1. YRh4Ga6 (P-6m2, hexagonal), Au_Rh defect (10-fold site), 1 in every 12 substituted: DFT (r2SCAN) substitution energy 0.64 eV
2. Nb14WFe (P4/mmm): r2SCAN+rVV10 electronic DOS in a window of about ±0.4 eV centered on the Fermi energy 1.112 states/eV per atom
3. VSb2Se4 (C2/m, monoclinic), Va_Sb (q = 0) defect (site 1 of 2), periodic cell with 28 atoms: r2SCAN+rVV10 mean radial displacement of the defect's first coordination shell (positive outward) 0.055 Å, max. displacement of host atoms 0.224 Å
4. Rh2O3(II), (100)-oriented surface, film 14.5 angstroms in thickness: rev-vdW-DF2 (remark: doubtful: it includes the strain energy of another functional's geometry) specific surface energy 1.78 J m-2